{"compound": "reaction of the H2PO4⁻ anion with Ge(OH)3–OGe(OH)3 (model compound for GeO2) that cleaves the Ge–O linkage in water", "system": "3 further explicit waters, etchant at 1 mol/L, associative path", "method": "ωB97M-V/C-PCM//B3LYP-D4", "remark": "this method missed its lab check", "Gibbs free energy of activation ΔG‡ at 25 °C for the greatest climb from the reactants or any previously reached minimum [kJ/mol]": 45.3, "log10 of the Eyring rate constant per bond (s⁻¹) at 25 °C and 1 M etchant": 4.9}
{"compound": "aqueous-phase HF2⁻ attack cleaving the B–O linkage of a B(OH)2-OSi(OH)3 cluster representing borosilicate glass", "system": "3 further explicit waters, etchant at 1 mol/L, an alternative to the lowest path found, associative path", "method": "DLPNO-CCSD(T)/CBS//B3LYP-D4 plus ωB97M-V/SMD solvation", "remark": "this method missed its lab check", "Gibbs free energy of activation ΔG‡ at 25 °C for the greatest climb from the reactants or any previously reached minimum [kJ/mol]": 46.2}